Computed values

HfNb2C2 (C2/m), V substituting for Nb, 1 in 14 by DFT (PBEsol) => mean density of states in a window of roughly ±0.4 eV centred on EF 0.342 states/eV per atom
Mg2Pd9In intermetallic (P4/mmm, tetragonal), Ag on the In site (Ag_In), 1 in 4 by rMS-RPBEl => mean density of states in a window of roughly ±0.4 eV centred on EF 0.839 states/eV per atom
Co3RuNi2Ga6 (I4mm) by DFT (PBEsol) => mean density of states in a window of roughly ±0.4 eV centred on EF 0.484 states/eV per atom, spin polarization ratio near the Fermi energy 3.23 %, max. atomic spin moment ms 0.310 μ_B
Sc2MoCr (P4mm) by r2SCAN meta-GGA => mean density of states in a window of roughly ±0.4 eV centred on EF 0.907 states/eV per atom
Ti12Zn11CoN4 (titanium zinc cobalt nitride) (R-3m, rhombohedral) by HSE06 hybrid DFT => mean density of states in a window of roughly ±0.4 eV centred on EF 0.532 states/eV per atom
LaAg5 intermetallic (F-43m, cubic), neutral La vacancy (V_La), 24-atom cell by WC => mean density of states in a window of roughly ±0.4 eV centred on EF 0.478 states/eV per atom
FeAl6 intermetallic (Cmcm, orthorhombic) by DFT (PBEsol) => mean density of states in a window of roughly ±0.4 eV centred on EF 0.330 states/eV per atom
Pt3Al (P4/mbm), W substituting for Pt (site 3 of 3), 1 in 24 by HSE06 hybrid DFT (remark: doubtful: the cells may differ in a second way, such as a distortion that only some of them made, so their differences needn't come from the stated change) => mean density of states in a window of roughly ±0.4 eV centred on EF 0.354 states/eV per atom